Crystal; Space group; System; Theory; Remark; Highest zone-center phonon frequency [cm⁻¹]
H3BOF4; P-1; at 4.5 GPa; HSE06+D3(BJ); without LO-TO splitting; 3341
trigonal CsPdO6Br; P312, no. 149; -; r²SCAN+D3(BJ)-ATM; without LO-TO splitting; 667
cubic LuZn2In; Fm-3m, no. 225; -; HSE06; without LO-TO splitting; 148
1T-TaSe2; -; ε_[1-100] = -2%, uniaxial; rev-vdW-DF2; without LO-TO splitting; 263